Calculated properties

RPBE//r²SCAN+rVV10 predicts that the reaction H2S(g) → S(surface) + H2(g) on S-adsorbed ZrN(100) (θ = 19.1 S/nm², initially adsorbate-free surface) (0.84 nm² cell) (remark: not checked against measurements; a rebuilt layer, which a real surface needn't reach; the slab may be too thin) has a mean reaction energy (from zero up to this coverage) of -0.16 eV. HSE06 on r²SCAN geometries gives an In atom (bonded to 6 O; 3.71 Å from the defect) at interstitial H (charge -1; as H on metal; nearest metals In at 1.8 Å, In at 2.0 Å, Zn at 2.5 Å, Zn at 2.7 Å and In at 2.9 Å) in a-In–Ga–Zn–O with cation ratio In:Ga:Zn = 5:1:3 (remark: such values missed their lab check, which had only other elements; a learned potential made the glass; usually not the lowest form at this charge; the sign means little, as η is near 1) a quadrupole coupling C_Q of ¹¹⁵In of -189 MHz. PBEsol on HSE06 geometries gives Ru on Al's site in α-Al2O3 [R-3c] (charge +2, spin 3/2, about C3 symmetry, nucleus: Al with 6 O at 1.80 to 2.08 Å, 2.74 Å from the atom with the most spin) (remark: the isotropic part lacks core polarization) an isotropic ²⁷Al hyperfine coupling a of 1.93 MHz and an axial ²⁷Al hyperfine coupling b (A∥ = a + 2b) of 0.83 MHz. hybrid DFT (HSE06) predicts that the scandium–oxygen complex (Sc(Si)–O(i)) in 4H-SiC (4H polytype, charge +1, spin 1, on the quasi-cubic site of Si, about C1 symmetry, nucleus: Sc with 1 O at 2.03 Å and 5 C at 2.08 to 2.63 Å, part of the defect, 2.48 Å from the atom with the most spin) (remark: not checked against measurements; the ground state is unsure) has a quadrupole coupling eQVzz/h of ⁴⁵Sc of 31.3 MHz and a field-gradient asymmetry η of 0.61. ωB97M-V//ωB97X-D3(BJ) gives the gas-phase abstraction RuCl4 + CH3 → RuCl3 + CH3Cl (remark: this method missed its lab check on activation energies; a ground state's spin is unsure) an activation enthalpy at 298 K (from separated reactants, quartet path) of -40.8 kJ/mol. HISS predicts that O-site N near the a-Al2O3/a-In3GaZn2O8 interface (2.4 Å into the amorphous In3GaZn2O8 from interface 1) (remark: one site in one model; a metastable level in HSE06; the glass itself may hold the carrier; includes a wider rearrangement of the stack; its depth differs with its charge; the same calculation in HSE06 missed its lab check) has a transition level above valence band of amorphous In3GaZn2O8 (+5/+4) of 2.47 eV. ωB97M-V/SMD//B3LYP-D4 gives the fourth transition state in the aqueous cleavage of the Si-O bond of Si(OH)2-O in the ring Si(OH)2O(SiH2O)3 (a cluster model of SiO2) by HF with HCl (3 further explicit waters, etchant at 1 mol/L, its parts already together, associative path; at this point: Si-O breaks) a Si-O Wiberg bond order (bond to the leaving group) of 0.23, an intrinsic atomic orbital charge on the central Si of 1.94 e and an intrinsic atomic orbital charge on the leaving O of -0.86 e. DFT (r2SCAN) predicts that the zinc–vacancy complex (Zn(Ga)–V(Ga)) in GaAs (net spin 0 μB at charge -2 and 1 μB at charge -3) (remark: the same atoms are lower as another defect; the spin is unsure; the pair isn't bound at some charges; such barriers missed their lab check, and real ones can be far lower) has a classical capture barrier from the configuration-coordinate curves (electron capture at charge -2) of 0.50 eV and a Marcus capture barrier (electron capture at charge -2) of 0.91 eV. DFT (r2SCAN) gives a Ga atom (bonded to 4 O; 2.32 Å from the defect) at interstitial H (charge +1; as a hydroxyl; nearest metals Ga at 2.3 Å, Zn at 2.4 Å, Zn at 2.8 Å, Ga at 3.0 Å and Ga at 3.3 Å) in amorphous Ga-Zn oxide (Ga:Zn = 5:1) (remark: not checked against measurements; a learned potential made the glass; without the cell's charged background, about 0.2 eV higher per unit of positive charge; with the core hole its sign may differ) an initial-state Ga 1s binding-energy shift (relative to its element's mean in the defect-free film) of -0.19 eV and an initial-state Ga 1s binding-energy shift (relative to the same atom without the defect) of 0.23 eV. r²SCAN+rVV10 predicts that W(NtBu)2(NMe2)2 adsorbed on bare rutile SnO2(110) (coverage 0.58 per nm², intact) (remark: partly dissociated, with a bond stretched by over 18%; the gap nearly closes, so it's sensitive to the cell and method) has a net Bader charge on the adsorbate of 0.51 e and a vacuum level shift on adsorption of -1.44 eV. r²SCAN molecular dynamics predicts that one impact of a neutral 25 eV Ar atom on freestanding graphene (incident along the normal, on a line that passes 0.76 Å from C at the top and 0.86 Å from C at the top, slab at 0 K, depths below the host's highest atom, negative above it) (remark: one trajectory, not a mean) has a kinetic energy of the slab (at 1.2 fs) of 0.00 eV, a kinetic energy of the slab (at 7.1 fs) of 0.00 eV, a kinetic energy of the slab (at 13.1 fs) of 0.10 eV, a kinetic energy of the slab (at 20 fs) of 2.05 eV, a kinetic energy of the slab (at 23.6 fs) of 4.81 eV and a kinetic energy of the slab (at 46.2 fs) of 10.91 eV. G0W0@ωB97X-D3(BJ)//ωB97X-D3(BJ) gives gaseous Te(iPr)2 (name: diisopropyltellurium) (remark: not checked against measurements) a binding energy of occupied level 2 (counted from the highest, with levels of like energy grouped) of 9.6 eV, a binding energy of occupied level 3 (counted from the highest, with levels of like energy grouped) of 10.1 eV, a binding energy of occupied level 4 (counted from the highest, with levels of like energy grouped) of 12.4 eV, a binding energy of occupied level 5 (counted from the highest, with levels of like energy grouped) of 12.5 eV, a binding energy of occupied level 6 (counted from the highest, with levels of like energy grouped) of 13.9 eV and a binding energy of occupied level 7 (counted from the highest, with levels of like energy grouped) of 14.3 eV.